DFT results

formula  symmetry  system  functional  calculated band gap [eV]
BaB₆(311)  Pm3̄m  3.8 Å slab  HSE06 hybrid DFT  0.2
ordered W₀.₅Mo₀.₅Al  P4mm  -  HSE03+SOC  0.0
Bi₄NiCo₃Zr₄  P4̄3m  -  HSE06 hybrid DFT  0.0
BiBa₂Li₂Sb  Imma  -  vdW-DF2  0.4
Sn₂PdLa₈  -  (001)-oriented slab, ~13 Å thick, indexed on the ordered crystal's axes  HSE06 hybrid DFT  0.0
In2Ga2Se5Te  Cm  sheet, 1 layer  r2SCAN+D3(BJ)  0.9
AgAu₂SrGe(010)  Imm2  9.0 Å slab  HSE06 hybrid DFT  0.0
Al₆Fe₅(001)  Immm  17.7 Å slab  DFT (PBEsol)  0.0